Task: estimate the r2SCAN+U result for AgMn7O12 [Im-3].
Answer: B0 204 GPa

Task: estimate the r²SCAN result for orthorhombic MnFe5Pt6 [Cmmm].
Answer: density of states at the Fermi level 0.50 per eV per atom

Q: What does r2SCAN+rVV10 give for hexagonal Sr4OI6 [P6_3mc]?
A: The oxygen 2p occupation number per atom is 5.4, the occupied O 2p band centre relative to the VBM is -1.19 eV, the iodine 5p occupation number per atom is 5.7 and the occupied I 5p band centre relative to the VBM is -1.48 eV.

Q: What does r²SCAN give for In5Sn4Bi2 [C2/m]?
A: The nearest-neighbour bond length d(Sn–Bi) is 3.12 Å, the nearest-neighbour bond length d(In–Bi) is 3.16 Å, the shortest Sn–Sn distance is 3.21 Å and the shortest In–In distance is 3.25 Å.

Task: estimate the r²SCAN result for tetragonal SrIrCuSi2 [I-4m2].
Answer: iridium 5d occupation number per atom 8.2, centroid of the occupied Ir 5d PDOS (EF = 0) -3.34 eV, copper 3d occupation number per atom 9.7, centroid of the occupied Cu 3d PDOS (EF = 0) -3.77 eV, silicon 3p occupation number per atom 3.2 and centroid of the occupied Si 3p PDOS (EF = 0) -3.55 eV

Task: estimate the r2SCAN+rVV10 result for 119Sn Mössbauer spectroscopy of monoclinic CaSn5Br12 [C2/m].
Answer: average isomer shift relative to CaSnO3 or SnO2 4.27 mm/s

Task: estimate the r²SCAN result for orthorhombic TiMo2Sn [Ama2].
Answer: unscreened intraband plasma energy 2.09 eV, minimum Drude plasma frequency over polarization directions 1.82 eV, first (lowest) plasmon energy 20.02 eV, total solar absorptance of an opaque surface 39 %, visible light transmittance of a 10 nm film 14 % and width of the hyperbolic region 0.00 eV

Q: What does r²SCAN give for rhombohedral BaAu12Ga6 [R-3m]?
A: The lightness (L*) is 88, the colour parameter a* is -1, the b* is 5 and the chroma (C*ab) is 5.

Task: estimate the r²SCAN result for orthorhombic YZr2As3 [Immm].
Answer: cell volume per atom 21.6 Å³ per atom

Q: What does HSE06 give for rhombohedral PbPaBr6 [R-3]?
A: The calculated smallest valence-to-conduction band separation at the same k-point is 3.07 eV.

Q: What does r²SCAN give for tetragonal YIr4B4 [P4_2/n]?
A: The interband contribution to ε2 at 3 eV is 14 and the interband contribution to ε2 at 5 eV is 10.

Q: What does r²SCAN give for monoclinic K2(HCO3)F·H2O [P2_1/m]?
A: The me* is 0.61 mₑ.